Simulation summary

Within TASK, Ba2AuP (Fm-3m) is found to have an electron effective mass m* of 0.21 m_e.
Within r²SCAN+D3(BJ), tetragonal ordered Mg0.75Cd0.25At2 (I-42m) is found to have an electron effective mass m* of 0.22 m_e.
Within MS2, monoclinic Na2 Sb1 Se4 Y1 (P2/m) (remark: doubtful) is found to have an electron effective mass m* of 0.25 m_e.
monoclinic Li2 Lu3 Na1 S6 (C2/m) was studied in AK13 (remark: doubtful), where its electron effective mass m* equals 0.61 m_e.
Within r²SCAN, monoclinic Cs1 Na1 O2 Zn1 (C2/c) is found to have an electron effective mass m* of 0.34 m_e.
Within mBEEF, CsLuCdBr6 (P312) is found to have an electron effective mass m* of 0.72 m_e.
orthorhombic F7 K1 La2 (Cmmm) was studied in GGA-PBEsol, where its electron effective mass m* equals 0.69 m_e.
Within TASK, orthorhombic zirconium orthogermanate (Cmmm) is found to have an electron effective mass m* of 0.44 m_e.
hexagonal Al2 P2 Sr1 (P6_3/mmc) was studied in optPBE-vdW, where its electron effective mass m* equals 0.35 m_e.
Tl2NbIO6 (R3m) was studied in GGA-PBEsol (remark: doubtful), where its electron effective mass m* equals 1.58 m_e.
monoclinic O5 Sc2 Sr2 (C2/m) was studied in r²SCAN, where its electron effective mass m* equals 0.91 m_e.
triclinic Al3 Ga1 Ge2 O8 (P1) was studied in GGA-PBEsol, where its electron effective mass m* equals 1.18 m_e.
Within optB88-vdW, hexagonal Ba1 H1 I1 O1 (P6_3mc) is found to have an electron effective mass m* of 0.34 m_e.
Within HSE, tetragonal Ge1 S1 Se1 Sr1 (P4/mmm) is found to have an electron effective mass m* of 0.18 m_e.
Within GGA-PBEsol, KNaSnPbBr6 (R3) is found to have an electron effective mass m* of 0.60 m_e.
Within r²SCAN, trirutile zinc tantalate (remark: doubtful) is found to have an electron effective mass m* of 1.45 m_e.
rhombohedral ordered In0.5Ga0.5F3 (R-3) was studied in DFT-LDA, where its electron effective mass m* equals 0.75 m_e.
rhombohedral B2 Ga2 P3 Sb1 (R3m) was studied in HSE (remark: doubtful), where its electron effective mass m* equals 0.34 m_e.
Within HLE16, trigonal Ga1 O3 Sn1 (P-31m) is found to have an electron effective mass m* of 0.27 m_e.
Y2TeH4 (R-3m) was studied in HSE (remark: doubtful), where its electron effective mass m* equals 0.98 m_e.
monoclinic As1 P1 Se8 Y2 (C2) was studied in HSE06+D3(BJ), where its electron effective mass m* equals 0.77 m_e.
Within GGA-PBEsol, monoclinic Cd2 K2 Sn1 Te4 (C2/m) is found to have an electron effective mass m* of 0.26 m_e.
Within GGA-PBEsol, rhombohedral At1 K1 O3 (R3c) is found to have an electron effective mass m* of 0.27 m_e.
Within optB88-vdW, monoclinic ordered GeS0.2Te0.8 (C2/m) (remark: doubtful) is found to have an electron effective mass m* of 0.05 m_e.